Computed values

At the DFT-PBEsol level, KTcO3 [Pm-3m] shows an average volume per atom of 12 Å³/atom.

According to DFT-r2SCAN, Cs₃OF [R3̄] has an average volume per atom of 32 Å³/atom.

According to r2SCAN+rVV10, AgTmGe₂S₄ [Pm] has an average volume per atom of 21 Å³/atom.

At the DFT-r2SCAN level, CaPrCo₂O₆ [R32] shows an average volume per atom of 11 Å³/atom.

According to DFT-r2SCAN, CsLa₃Te₄ [R3̄m] has an average volume per atom of 39 Å³/atom.

According to DFT-r2SCAN, RbHgScSe₃ [Cmcm] has an average volume per atom of 28 Å³/atom.

At the DFT-r2SCAN level, RbNbO₂Cl₂ [Amm2] shows an average volume per atom of 22 Å³/atom.

According to DFT-r2SCAN, LiCuS₄ [Pna2₁] has an average volume per atom of 17 Å³/atom.

At the r2SCAN+rVV10 level, disodium cyanamide (Na₂CN₂) [C2/m] shows an average volume per atom of 13 Å³/atom.

At the DFT-r2SCAN level, NdAgTe₂ [P2₁2₁2] shows an average volume per atom of 32 Å³/atom.

At the r2SCAN+rVV10 level, NaCu₂TaSe₄ [P4̄2m] shows an average volume per atom of 27 Å³/atom.

At the DFT-PBEsol level, RuOsAu₃Al₃ [P4mm] shows an average volume per atom of 15 Å³/atom.

At the DFT-r2SCAN level, ScAlF6 [R-3] shows an average volume per atom of 13 Å³/atom.

At the DFT-r2SCAN level, LuAlC [Cmcm] shows an average volume per atom of 17 Å³/atom.

According to DFT-HSE06, Mg₂Sn(CN₂)N₂ [I4̄m2] has an average volume per atom of 14 Å³/atom.

According to DFT-PBEsol, RbAu₂Si₂ [I4/mmm] has an average volume per atom of 21 Å³/atom.